Compound; System; Method; Remark; Change in vacuum level on surface modification, aligned to the potential in the slab interior [eV]
initially clean monoclinic HfO2(-111) with 10.7 HBr per nm² adsorbed; 1.31 nm² cell; rev-vdW-DF2//r2SCAN+rVV10; a rebuilt layer, which a real surface needn't reach; 1.15
initially unpassivated, dimerized silicon (100) in the buckled p(2×2) structure, after adsorbing 1.7 fluorine atoms per nm²; 1.18 nm² cell; rev-vdW-DF2//r2SCAN+rVV10; r2SCAN+rVV10 missed its lab check on level shifts; 0.31
fluorine-modified amorphous Al2O3 (bare starting surface, 9.9 substitutions/nm², each replacing one O with 2 F); 1.11 nm² cell; r2SCAN+rVV10; "a rebuilt layer, which a real surface needn't reach; one patch of a glass that a learned potential made; the slab may be too thin"; 1.75
initially bare AlN(10-10), after replacing 1.1 N per nm² by 3 Cl each; 0.93 nm² cell; HSE06//r2SCAN+rVV10; -; 1.47
hydroxylated rutile SnO2(110), with 4.7 terminal OH and 4.7 bridging OH per nm², after adsorbing 0.8 HF per nm²; 1.29 nm² cell; rev-vdW-DF2//r2SCAN+rVV10; sensitive to the slab's thickness; 0.10
α-quartz SiO2(0001) terminated by 9.7 geminal silanols per nm², after OH → Cl exchange of 3.5 per nm²; 1.44 nm² cell; RPBE//r2SCAN+rVV10; -; 0.14
hydroxylated bixbyite In2O3(111) (3.4 bridging OH/nm²) after adsorption of 4.5 HCl/nm²; 1.78 nm² cell; r2SCAN+rVV10; a rebuilt layer, which a real surface needn't reach; 2.13
restructured bare (0001)-oriented beta-Si3N4 surface after exchanging 0.7 × 10¹⁴ N atoms/cm² for 3 F apiece; 1.50 nm² cell; HSE06//r2SCAN+rVV10; a rebuilt layer, which a real surface needn't reach; 0.30
initially clean monoclinic ZrO2(-111) with 1.5 HBr per nm² adsorbed; 1.33 nm² cell; RPBE//r2SCAN+rVV10; -; 0.34
Si0.5Ge0.5(100)-(2×1), with one H on each dimer atom, after adsorbing 1.6 O per nm²; 1.23 nm² cell; rev-vdW-DF2//r2SCAN+rVV10; "a rebuilt layer, which a real surface needn't reach; one random arrangement of the alloy; r2SCAN+rVV10 missed its lab check on level shifts"; 0.05
initially bare wurtzite ZnO(10-10) with 3.0 O/nm² each replaced by 2 Cl; 1.34 nm² cell; rev-vdW-DF2//r2SCAN+rVV10; a rebuilt layer, which a real surface needn't reach; 0.39